Simulation summary

GGA-PBEsol predicts that Rb$_2$KAg$_3$C$_6$ in C2/m has an orientationally averaged effective hole mass (harmonic average) of 0.963 m0, an arithmetic mean of the Voigt and Reuss shear moduli of 14.96 GPa, an E$_{VRH}$ of 38.68 GPa, a largest normal-mode wavenumber at the simulation cell's Brillouin-zone center of 1979 1/cm, a mixing energy relative to KAgC$_2$ and RbAgC$_2$ in the P4/mmm structure of 2.442 meV atom⁻¹ and a Poisson's ratio (Hill) of 0.293.
GGA-PBEsol gives the $\mathrm{Mo_{Nb}}$ defect (site 1 of 5) in TiNb$_{10}$ in C2/m (substitution level 1/30) a substitution energy of -0.23 eV.